Computed values

1. hydroxyl-terminated wurtzite ZnO(0001) with bridging OH at a surface density of 5.6 nm⁻², surface Zn atom (bonded to 3 O, and to O of the adsorbate; 1.3 Å below the adsorbate-free surface's top heavy atom) beside reacted acetic acid (split into C2H3O2 (on Zn) and H (on O)), coverage = 0.92/nm2: r²SCAN ΔSCF on r²SCAN+rVV10 geometries (remark: the slab has an unscreened polarization field; other products may be lower) final-state (screening) part of the Zn 2p3/2 shift (relative to the substrate's own line) 0.15 eV